Simulation summary

O1 Sn1 Ti1 in P3m1
functional: rVV10
ΔEf: -1.6 eV/atom

Cu1 Ni1 Sb1 in P4/nmm
functional: AM05
computed E_gap: 0.0 eV

ZnIn3AsSe4 in P1
functional: PBEsol
frequency of the lowest Γ-point optical mode (negative values denote imaginary frequencies): 59.36 1/cm

La4 S1 Sc4 Se1 in C2/m, on the lattice of La4Al4SeS
functional: HISS+SOC
computed E_gap: 0.0 eV

As1 S1 Se2 Zn1 in P-1
functional: rVV10
remark: without LO-TO splitting
highest optical phonon frequency at Γ: 367 1/cm

NaPbSb in F-43m
functional: BEEF-vdW
frequency of the lowest Γ-point optical mode (negative values denote imaginary frequencies): 87.08 1/cm

HgZn3Te4 in Cm
functional: r2SCAN
volume: 30 Å³ per atom

Al1 As1 Ga2 N2 in Imm2
functional: PBEsol
remark: without LO-TO splitting
highest optical phonon frequency at Γ: 640 1/cm